At the DFT-r2SCAN level, ScIr2Ga7 in I4/mmm shows a net spin moment of 0.0 Bohr magnetons per atom.
At the DFT-HSE06 level, Cd5TeS4 in I-4 (carriers: holes) shows a HSE06 hole effective mass along the lightest direction of 0.98 m₀, a HSE06 hole effective mass along the heaviest direction of 1.11 m₀, an assured DOS mass m_d* for holes from HSE06 of 0.95 m₀, a hole Fermi surface complexity factor (HSE06) of 0.9, an assured N_v*K* for holes (HSE06) of 0.9 and a smallest HSE06-calculated vertical energy distance from the hole band to the next band near the VB edge of 0.05 eV.
According to DFT-r2SCAN, Nb3Cu2 in I4/mmm, No. 139 has a shear modulus of 60 GPa and an E-modulus of 161 GPa.
At the DFT-r2SCAN level, Ca2GaGeN in P21/m shows a mass density of 3.63 g/cm3, a decomposition energy (negative if stable) of 159 meV per atom, a cohesion energy of 3.83 eV per atom and a density of states at the Fermi energy of 0.28 per eV per atom.
At the DFT-r2SCAN level, a (211)-oriented surface of CsCl-type NiIn shows a H2O adsorption energy ΔE_ads in the molecular state from r2SCAN of -0.30 eV.
According to DFT (LDA), inverse spinel magnesium thioindate in Imma, No. 74 has an ionisation energy of a hydrogen-like donor of 10.3 meV, an effective donor Bohr radius a_D of 51.7 Å and an ε_static (point-charge screening) of 13.5.
According to the study of a defect (r²SCAN+rVV10, against HSE06's band edges), a Se_{i} center in AgMg2GaTe4 in I-42m, No. 121 has a ΔE_f of the defect at midgap under optimal growth conditions for its formation of 1.86 eV and an interstitial E_f at E_F = E_g/2 (elemental chemical potential) of 0.89 eV.
At the r²SCAN+U level, a V_{O}^0 center in Pb8Ti8O23 in Pm, No. 6 (μ_O at the O-rich limit) shows a ΔE_f of 5.1 eV.
At the DFT-r2SCAN level, a (111)-oriented surface of Ti6ZnSn in Pm-3, No. 200 shows a vacuum work function of 3.7 eV.
At the DFT-r2SCAN level, LaNiGa2 in Cmmm, No. 65 shows a net spin moment of 0.0 Bohr magnetons per atom.
According to DFT-r2SCAN, Sc6TcBi2 in P-62m, No. 189 has an atomic volume of 23 Å^3/atom.
At the DFT-r2SCAN level, Ga2AlP3 in I-4m2, No. 119 shows a mass density of 3.52 g/cm3, a decomposition energy (negative if stable) of 3 meV per atom and a cohesion energy of 3.83 eV per atom.
According to r²SCAN+rVV10, InMo3S3 in P63/m has an E_f of -0.6 eV per atom.
According to DFT-r2SCAN, tungsten hemiboride in I4/mcm, No. 140 has a shear modulus of 168 GPa and an E-modulus of 435 GPa.
At the the study of adsorption in HSE06 (starting from r²SCAN's structures) level, the (131) surface of ScWB3 in Cmcm shows an O adsorption energy (HSE06) of -2.399 eV.
At the DFT-r2SCAN level, Rh2Sn in Pnma, No. 62 shows an E_f of -0.4 eV per atom.